Calculated properties

## Zr<sub>6</sub>HfGeO<sub>16</sub> [C2]
PBEsol results
remark: doubtful: it includes the strain energy of another functional's geometry
heat of formation: -3.38 eV atom⁻¹

## GeIn<sub>2</sub>STe<sub>3</sub> [R3m]
r²SCAN+rVV10 results
remark: doubtful: it includes the strain energy of another functional's geometry
heat of formation: -0.34 eV atom⁻¹

## TaVS<sub>5</sub> [Pm]
PBE results
heat of formation: -0.49 eV atom⁻¹

## Ir2Ni2GeSi3 [Pm]
PBE results
remark: doubtful: it includes the strain energy of another functional's geometry
heat of formation: -0.51 eV atom⁻¹